Simulation summary

## NaHgSb [P63/mmc]
DFT (PBEsol) results
remark: doubtful
shear modulus (Hill average): 13.14 GPa
Young's modulus (Hill average): 33.98 GPa
elastic constant C11: 92.39 GPa
elastic constant C12: 48.03 GPa
elastic constant C13: 8.88 GPa
elastic constant C33: 19.03 GPa

## Li1 Mo3 S6 [P-3m1], at 3 GPa
DFT (PBEsol) results
density of states within about 0.2 eV of the Fermi level: 0.532 states/eV per atom

## Ni2 Pd1 Pt1 Si4 [Pm], +2.4% biaxial strain in the (010) plane, other dimensions held
DFT (PBEsol) results
mean distance to the nearest neighbour: 2.350 Å
shortest distance from Si to its first shell of neighbours: 2.325 Å
longest distance from Si to its first shell of neighbours: 2.796 Å

## PbZnSeTe [R3m]
PET-MAD-S 1.6 (machine-learned potential) results
lowest optical phonon at the zone centre (negative if imaginary): 30.68 cm⁻¹

## Ga2 In1 Sb3 [Imm2]
SCAN results
theoretical band gap: 0.00 eV

## H1 Ta1 V1 [Cm]
DFT (PBEsol) results
shortest distance from H to its first shell of neighbours: 1.774 Å
longest distance from H to its first shell of neighbours: 1.939 Å

## Al1 Ga2 N1 P2 [P3m1]
DFT-LDA results
volume: 16.8 Å³/atom

## Cr2 Ni1 Se4 [Fd-3m], -1.5% uniaxial strain along [001]
DFT (PBE) results
remark: doubtful
magnetic moment: 0.63 μB/atom